At the r2SCAN+rVV10 level, cubic C(100) grown on SiO2(001) [P4_12_12] shows a minimum distance across the interface d_min of 1.40 Å and an interface dipole of -1.18 eV. According to r2SCAN+rVV10, Pm-3m ThTe(100) on P42/nmc ZrO2(100) has a minimum distance across the interface d_min of 2.25 Å and an interface dipole of 2.01 eV. According to r2SCAN+rVV10, PdCoO2(01-12) grown on cubic BN(110) has a minimum distance across the interface d_min of 1.48 Å and an interface dipole of -0.65 eV. According to r2SCAN+rVV10, Mn3Ga(001) grown on ZnTe(100) has a minimum distance across the interface d_min of 2.62 Å and an interface dipole of -1.48 eV. At the r2SCAN+rVV10 level, TaO2(101) grown on BaZnF4(110) shows a minimum distance across the interface d_min of 1.84 Å and an interface dipole of 0.79 eV. At the r2SCAN+rVV10 level, ZrTe3(001) grown on B(11-20) shows a minimum distance across the interface d_min of 2.25 Å and an interface dipole of 0.83 eV. According to r2SCAN+rVV10, YGe(010) grown on SrCaGe(001) has a minimum distance across the interface d_min of 2.67 Å and an interface dipole of 2.22 eV. According to r2SCAN+rVV10, I4/mmm Pt2Si(112) on F-43m InSb(110) has a minimum distance across the interface d_min of 2.63 Å and an interface dipole of 1.13 eV.